{"compound": "slab model of the tetragonal HfO2 (101) surface (P42/nmc, free-standing, 6 cation layers)", "system": "3.6 × 3.6 × 5.2 Å cell setting, adsorbate-free, 2 Hf-site Lu dopant(s) and 1 vacant O site(s) per 45 Å² cell, dopants at mid-thickness", "method": "PBEsol on r2SCAN+rVV10 geometries", "remark": "not checked against measurements; includes the doped film's leaving its phase", "solution energy (taking up bixbyite Lu2O3 and giving off monoclinic HfO2) [eV per Lu]": -0.425, "absolute change on doping in the vacuum-level difference between the two faces [eV]": 0.21}